Simulation summary

Y2Pd3ZnSn4 in P-4m2 by r²SCAN → interband contribution to ε_2 at 0.5 eV 51, interband contribution to ε_2 at 0.75 eV 39, interband contribution to ε_2 at 1 eV 23, interband contribution to ε_2 at 1.25 eV 19, interband contribution to ε_2 at 1.5 eV 15, interband contribution to ε_2 at 2 eV 18